First-principles data

## gaseous Co(CO)2, name: dicarbonylcobalt
ωB97X-D3(BJ) results
Co partial atomic charge (Hirshfeld): -0.01 e
Hirshfeld charge on each CO ligand: 0.00 e
Hirshfeld ρ$_s$(Co): 1.11
net spin population on each carbon monoxide ligand by Hirshfeld partitioning: -0.06

## gaseous Co(acac)3, name: tris(acetylacetonato)cobalt
ωB97X-D3(BJ) results
Co partial atomic charge (Hirshfeld): 0.32 e
Hirshfeld charge on each acetylacetonato ligand: -0.11 e